Simulation summary

compound; system; theory; remark; lower limit of log10 of the uptake rate on Cu(111) over that on AlN (150 °C); lower limit of log10 of the uptake rate on Cu(111) over that on AlN (250 °C); lower limit of log10 of the uptake rate on Cu(111) over that on AlN (350 °C); upper limit of log10 of the uptake rate on Cu(111) over that on AlN (150 °C); upper limit of log10 of the uptake rate on Cu(111) over that on AlN (250 °C); upper limit of log10 of the uptake rate on Cu(111) over that on AlN (350 °C)
uncovered Cu(111) compared with a NH₂/NH₃ (3:1)-terminated AlN(0001) surface, one group per top Al atom; initial uptake of (cyclopentadienyl)trimethoxohafnium with no inhibitor, precursor pressure of 10 Pa; transition-state theory on optB88-vdW//r²SCAN+rVV10 (no better than guessing on published processes); "r2SCAN+rVV10 missed its lab check on sticking probabilities; first steps on ideal surfaces, not a film's selectivity; the limits are for a further step that takes 1 s or no time; this approach missed its lab check on selectivity; uptake on AlN may be too low"; 8.5; 4.8; 2.3; 10.1; 8.4; 7.3